According to HSE, V_O with added N near the a-HfO2/a-In3GaZn2O8 interface (at a depth of 2.9 Å in amorphous In3GaZn2O8 from interface 1) (remark: one site in one model; includes a wider rearrangement of the stack; its depth differs with its charge; this method missed its lab check) has a trap energy E_T − E_V for the +4/+3 transition, with respect to the a-In3GaZn2O8 valence band of 1.09 eV.